formula  system  theory  remark  result
amorphous phase of In-Ga-Zn-O with 2:1:3 cation stoichiometry  In atom (bonded to 4 O at 2.04 to 2.12 Å), melt-quench model no. 5, without defects  r2SCAN with semicore states  such values missed their lab check, which had only other elements; a learned potential made the glass; the sign means little, as η is near 1  quadrupole coupling constant C_Q of ¹¹⁵In -306 MHz
amorphous Ga-Zn-O with Ga:Zn = 1:2  Zn atom (neighbours O at 1.90, 1.94 and 2.09 Å; H at 1.68 Å; nearest metal Zn at 3.04 Å; 1.68 Å from the defect) at an O vacancy holding one H (charge +1; as H on metal; the missing O was bonded to 1 Ga and 3 Zn; nearest metals Zn at 1.7 Å, Zn at 2.3 Å, Zn at 2.5 Å, Zn at 2.6 Å and Ga at 3.3 Å)  LAK ΔSCF on r2SCAN geometries  not checked against measurements; a learned potential made the glass; includes a lasting rearrangement of the glass; without the cell's charged background, about 0.2 eV higher per unit of positive charge  Zn 2p XPS binding energy shift vs. the mean over Zn atoms in the defect-free film -0.04 eV